Calculated properties

Crystal & Theory & Remark & 0 K bond dissociation energy [eV] \\
\hline
the gas-phase dissociation VCpF → VCp + F & CCSD(T)//ωB97X-D3(BJ) & not checked against measurements & 6.70 \\
the gas-phase dissociation Si(tBu)Cl3 → SiCl3 + tBu & CCSD(T)//ωB97X-D3(BJ) & not checked against measurements & 3.76 \\